First-principles data

HfZrO in P31m, no. 157
functional: r2SCAN
phonon-limited resistivity at 300 K along the best direction: 24.39 μΩ cm
ratio of the highest to the lowest resistivity by direction: 2.53
phonon-limited resistivity at 77 K by Ziman's formula in r2SCAN: 5.76 μΩ cm
rise of the phonon-limited resistivity with temperature at 300 K in r2SCAN: 0.378 % per K
Drude lifetime of the electrons at 300 K in r2SCAN: 18.3 fs
plasma energy in r2SCAN: 2.56 eV

ScHf$_{3}$B$_{2}$BiS in P3m1, no. 156
functional: r2SCAN
volume: 17.8 Å³/atom

Li$_{2}$AlBTe$_{4}$ in Pc, no. 7
functional: B3LYP
electronic permittivity: 5.93
lowest optical vibration at Γ: 49 cm⁻¹
highest vibration at Γ, with the longitudinal shift: 511 cm⁻¹

Y$_{2}$AlTeSeBr$_{3}$Cl$_{2}$ in C2/c, no. 15
functional: r2SCAN
volume: 34.2 Å³/atom

LiGaGe$_{2}$Si$_{5}$As$_{2}$ in P31m, no. 157
functional: r2SCAN+rVV10
shear modulus: 32 GPa
Young's modulus: 83 GPa

PbSnS2 in Pmc21, temperature: 600, bands: hse06, carriers: electrons, doping: 19
functional: strained cells' stresses (r2SCAN+rVV10)
longitudinal modulus, as AMSET was given it: 65 GPa

DyPaNi$_{2}$B$_{8}$ in Pmc2$_{1}$, no. 26, (1 0 4) slab, treated as non-magnetic
functional: r2SCAN
surface energy: 2.03 J/m2

Mg2IrTcO6 in Pc
functional: r2SCAN
formation energy: -1.91 eV/atom

ZnTi$_{4}$N$_{5}$ in I4/m, no. 87
functional: isotropic Eliashberg theory in r2SCAN
superconducting temperature by isotropic Eliashberg theory in r2SCAN: 5.3 K

ZnSb$_{2}$ in P2$_{1}$/c, no. 14
functional: HSE06
theoretical band gap: 0.87 eV

ScZrN2 in R-3m
functional: r2SCAN
volume: 11.7 Å³/atom

WSeS in P-6m2, no. 187
functional: r2SCAN+rVV10
formation energy: -0.75 eV/atom

CuPtO2 in Pmna
functional: r2SCAN+U
shear modulus: 45 GPa
Young's modulus: 125 GPa

K$_{4}$Ga$_{3}$AlO$_{8}$ in Pca2$_{1}$, no. 29
functional: r2SCAN
formation energy: -2.23 eV/atom

ZnSnTe$_{2}$ in R3m, no. 160
functional: HSE06
magnetic moment: 0.00 μB/atom

LaNb$_{3}$O$_{6}$ in P-62m, no. 189
functional: r2SCAN
formation energy: -2.99 eV/atom

Na$_{2}$NiSi$_{17}$ in Imma, no. 74
functional: HSE06
volume: 19.8 Å³/atom

Ba3Bi2O in Cmcm, (151) surface
functional: r2SCAN+rVV10
remark: perhaps lowered by a distortion
surface energy: 0.57 J/m2

AuAlO2 in R-3m
functional: HSE06
theoretical least direct gap: 2.71 eV
theoretical band gap with spin-orbit coupling: 1.67 eV

Pr2CuSn4 in Pnma
functional: PBEsol
bulk modulus: 70 GPa

Ti5Si3 in I4/mcm
functional: r2SCAN
formation energy: -0.78 eV/atom
experimental value: Ti5Si3 (hexagonal, P63/mcm): formation enthalpy = -579.9 kJ/mol, or -0.7513 eV/atom

ThReCo in Imma, no. 74, (1 0 3) slab
functional: r2SCAN
surface energy: 1.87 J/m2

AcTa2O6 in Pmma
functional: r2SCAN+rVV10
volume: 14.2 Å³/atom

Nb4As3Se in P-6m2
functional: r2SCAN+rVV10
magnetic moment: 0.00 μB/atom

LiGaGeSi4As2 in P3m1, (11-20) surface
functional: r2SCAN+rVV10
surface energy: 1.31 J/m2

InAl$_{3}$Sb$_{4}$ in P-43m, no. 215
functional: r2SCAN+rVV10
bulk modulus: 54 GPa

AgMgBeAlTe$_{4}$ in I-4, no. 82, carriers: holes
functional: full matrix elements in PBEsol, on HSE06's bands
hole mobility from full matrix elements: 110 cm²/(V s)

Zn5SeS4 in I-4m2
functional: r2SCAN
density: 4.39 g/cm³
energy above competing phases: 6 meV/atom
cohesive energy: 3.11 eV/atom

Sn16Te7O40 in P1, (001) surface
functional: r2SCAN+rVV10
surface energy: 0.14 J/m2

Mo$_{2}$Al$_{3}$B$_{2}$ in Cmmm, no. 65
functional: PBEsol
formation energy: -0.32 eV/atom

HfSbTe in Immm
functional: r2SCAN, with independent particles
film's extinction coefficient k at 365 nm: 2.61
film's refractive index n at 365 nm: 3.49

YZrONS in P-3m1, no. 164
functional: r2SCAN
density: 5.20 g/cm³
energy above competing phases: 21 meV/atom
cohesive energy: 6.81 eV/atom